First-principles data

With LDA, we obtain for Zr$_2$TiAu in No. 123 an energy of formation of -0.32 eV/atom. With AM05, we obtain for Rb$_2$TiCl$_4$Br$_2$ in No. 139 (remark: doubtful: it includes the strain energy of another functional's geometry) an energy of formation of -1.68 eV/atom.